compound & case & functional & remark & result \\
\hline
c-Si & H-Ag pair (H_{i}–Ag_{Si}), ground-state structure at each charge state q & HSE06 & - & relaxation volume in charge state +1 with the Fermi level at the valence band maximum 9.5 Å^3; relaxation volume ΔV_rel of the +1 charge state, Fermi energy at the conduction band edge 6.6 Å^3; (dE_f/dε_∥)_min over orientations, (001) biaxial strain, tension positive, q = +1, E_F = E_VBM -183 meV/%; (dE_f/dε_∥)_max over orientations, (001) biaxial strain, tension positive, q = +1, E_F = E_VBM 8 meV/%; minimum ∂E_form/∂ε over orientations, uniaxial tension along [110] with lateral relaxation, charge state +1, Fermi level at E_v -135 meV/%; max ∂E_form/∂ε for [110] uniaxial stress, tension positive, maximum taken over orientations, charge state q = +1, ε_F = VBM 47 meV/% \\
baddeleyite-type HfO2 & W-Ba pair (W_{Hf}–Ba_{Hf}), ground-state structure at each charge state q & HSE06 & not checked against measurements & defect relaxation volume for q = 0 16.6 Å^3; strain derivative of the formation energy in charge state 0 under tensile biaxial strain in the (001) plane -246 meV/%; slope of defect formation energy vs. axial tensile strain, uniaxial stress in the [100] direction, q = 0 -120 meV/% \\